* Cu (space group Fm3̄m), Mo_Cu–Cl_Cu defect pair, 108-site supercell, 3.96 Å apart, on lattice sites 3.57 Å apart, sharing no host neighbours: r2SCAN nearest Cl–Cu separation 2.41 Å, Cl off-site displacement 0.35 Å